Computed values

| crystal | symmetry | method | remark | heat of formation [eV atom⁻¹] |
|---|---|---|---|---|
| Ag2IrNiCu2Al2 | P-4m2 | HSE06 | doubtful: it includes the strain energy of another functional's geometry | -0.2 |
| zirconium titanium molybdenum carbide (Zr2Ti3MoC6) | #123 | PET-MAD-S 1.6 (machine-learned potential) | - | -0.8 |
| Ga3AlAsP3 | Pm | r²SCAN+SOC | - | -0.6 |
| barium copper iridium germanide (Ba2CuIrGe6) | #38 | r2SCAN | - | -0.5 |
| Sn3S | R-3c | PBEsol | - | -0.1 |
| Hg5Cu intermetallic | #123 | rVV10 | doubtful: it includes the strain energy of another functional's geometry | 0.2 |
| NbCd3 intermetallic | #221 | SCAN | doubtful: it includes the strain energy of another functional's geometry | 0.1 |
| Ti4Ru4C3N | #107 | rSCAN | doubtful: it includes the strain energy of another functional's geometry | -0.8 |
| TiMoN2 | Pmmn | PBEsol | - | -1.2 |
| HfAuZn2 intermetallic | #225 | SCAN+rVV10 | - | -0.3 |
| rubidium sodium zinc fluoride (RbNaZnF6) | #149 | r²SCAN+SOC | doubtful: a missing or small moment may come from starting with too little spin, or none | -2.1 |
| Sc2NbPt6Ni3 | C2/m | SevenNet-l3i5 (machine-learned potential) | - | -0.8 |
| NaAsSe2 | #166 | PBEsol | - | -0.5 |
| zirconium tungsten nitride (ZrWN) | #74 | BEEF-vdW | - | -0.6 |
| MoAu5 intermetallic | #65 | r²SCAN-L | not the ground state; doubtful: it includes the strain energy of another functional's geometry | 0.2 |
| HgMg4S5 | I-4m2 | PBEsol | - | -1.2 |
| Ag3Au5 intermetallic | #38 | PBEsol | - | 0.0 |
| Ni5In intermetallic | #65 | PET-OMat-S (machine-learned potential) | - | 0.0 |
| ordered Sn0.25Ge0.75O2 | #71 | r²SCAN+D3(BJ) | doubtful: it includes the strain energy of another functional's geometry | -1.8 |
| zinc aluminum telluride (Zn3Al2Te6) | #146 | r2SCAN | - | -0.6 |
| Ga5PBi2Sb2 | #160 | WC | doubtful: it includes the strain energy of another functional's geometry | 0.0 |
| ZrRh2Au intermetallic | #123 | HSE06 | - | -0.8 |
| KGeSb | #156 | r2SCAN | - | -0.3 |
| ordered SrGa1.5Al0.5 | #8 | r²SCAN+SOC | - | -0.5 |